DFT (PBEsol) gives a neutral O vacancy (5-fold site) in Ca6TiO8 (Fm-3m) (30-atom cell) a maximum host-atom displacement of 0.100 angstrom.
PET-OMat-S (machine-learned potential) gives Mn₂Fe₄CoNi₂Pd₃ (Pmm2) a polycrystalline shear modulus in the Voigt-Reuss-Hill approximation of 55.79 GPa, a modulus of elasticity (Hill average) of 149.2 GPa, a largest normal-mode wavenumber at the simulation cell's Brillouin-zone center of 251.9 cm-1, a mixing energy relative to Mn₂Fe₄CoNi₅ and Mn₂Fe₄CoPd₅ in the Pmm2 structure of 8.047 meV atom⁻¹, a VRH Poisson's ratio of 0.337 and a longitudinal wave velocity of the polycrystalline aggregate of 5.068 km/s.
DFT (PBEsol) predicts that aluminum gallium bismuth sulfide (AlGa₃Bi₄S₈) (P1̄) has a calculated band gap of 0.0 eV.
HSE06 hybrid DFT gives the neutral point defect Oᵢ in ordered In₀.₇₅Al₀.₂₅N (Amm2) (supercell size: 32 atoms) a calculated widest band gap in the vicinity of the Fermi level of 1.418 eV and a calculated energy gap between occupied and unoccupied states of 1.418 eV.